Calculated properties

Q: What does HSE06 on r2SCAN geometries give for a Zn atom (bonded to 4 O; 3.45 Å from the defect) at interstitial H (charge +1; as a hydroxyl; nearest metals Zn at 2.4 Å, In at 2.5 Å, Zn at 2.6 Å, Ga at 2.8 Å and Zn at 3.5 Å) in amorphous oxide with a metal composition of In:Ga:Zn = 1:3:2 (remark: such values missed their lab check; a learned potential made the glass)?
A: The ⁶⁷Zn quadrupole coupling C_Q (eQV_zz/h) is 13.1 MHz.

Task: estimate the transition-state theory with Eckart tunneling on PW6B95-D3(BJ)//ωB97X-D3(BJ) result for the gas-phase ligand exchange Cu(iPr-amd) + SiCl4 → CuCl + SiCl3N(C(CH3)(NCH(CH3)2))(CH(CH3)2) (iPr-amd: N,N'-diisopropylacetamidinate) (remark: not checked against measurements; overstated, as the saddle lies below the reactants; the pair may be trapped as a complex).
Answer: log₁₀ of the rate coefficient in cm³ molecule⁻¹ s⁻¹ at 100 °C in the high-pressure limit -15.4, log₁₀ of the rate coefficient in cm³ molecule⁻¹ s⁻¹ at 200 °C in the high-pressure limit -15.5, log₁₀ of the rate coefficient in cm³ molecule⁻¹ s⁻¹ at 300 °C in the high-pressure limit -15.6 and log₁₀ of the rate coefficient in cm³ molecule⁻¹ s⁻¹ at 400 °C in the high-pressure limit -15.6

Task: estimate the optB88-vdW//rev-vdW-DF2 result for Ni(CH₂CHCH₂)₂ adsorbed on Si-terminated NiSi₂(111) precovered with 5.2 I per nm² (1.15 nm² cell) (remark: the same calculation in rev-vdW-DF2 missed its lab check on clean surfaces).
Answer: adsorption energy E_ads (negative = bound) -1.82 eV and adsorption energy penalty vs. the clean surface (positive = weaker binding) 1.17 eV

Q: What does HSE give for the complex formed by F replacing O and Zr replacing Sc in bixbyite scandium(III) oxide (in its lowest form at each charge) (remark: not checked against measurements)?
A: The (0/-) charge transition level above the VBM is 5.50 eV, the pressure derivative of the (0/-1) level position above the valence-band maximum is 17 meV/GPa and the ∂(E_CBM − ε(0/-1))/∂P is -8 meV/GPa.

Q: What does LAK on r2SCAN geometries give for an In atom (bonded to 6 O; 3.99 Å from the defect) at an O vacancy (charge +2; the missing O was bonded to 4 In; nearest metals In at 2.3 Å, In at 2.3 Å, In at 2.5 Å, In at 2.7 Å and Ga at 3.8 Å) in amorphous indium gallium oxide with an atomic In:Ga ratio of 2:1 (remark: such values missed their lab check, which had only other elements; a learned potential made the glass)?
A: The ¹¹⁵In quadrupole coupling C_Q (eQV_zz/h) is -74 MHz.

Q: What does PBEsol on r2SCAN geometries give for vacancy-assisted Rh migration in wolfram (Im3̄m) (on W's site, paired with a vacancy of W) (remark: not checked against measurements)?
A: The barrier to long-range 3D migration is 1.70 eV, the highest saddle-point energy for solute jumps, relative to the most stable solute–vacancy pair is 1.02 eV and the vacancy–solute binding energy, positive for attraction is 0.61 eV.

Task: estimate the r²SCAN result for an O atom (bonded to 4 In; 2.96 Å from the defect) at interstitial H (charge +1; as a hydroxyl; nearest metals Zn at 2.5 Å, In at 2.8 Å, In at 2.9 Å, In at 3.0 Å and In at 3.0 Å) in amorphous oxide with a metal composition of In:Ga:Zn = 10:1:1 (remark: such values missed their lab check; a learned potential made the glass; the structure isn't a minimum in HSE06; includes a lasting rearrangement of the glass).
Answer: nuclear quadrupole coupling constant C_Q of ¹⁷O -2.56 MHz and quadrupole asymmetry parameter η 0.65

Task: estimate the r2SCAN+rVV10 on rev-vdW-DF2 geometries result for an ordered monolayer of the amine C12H27N (R-NH2 → RNH2*, R = dodecyl) on adsorbate-free monoclinic ZrO₂(001) surface (3.73 molecules per nm², 1 per cell) (remark: this kind of calculation missed its lab check; such changes were mostly too negative; the surface may rebuild to a lower form).
Answer: ΔWF upon coating (vacuum-level offset, band bending not included) -2.34 eV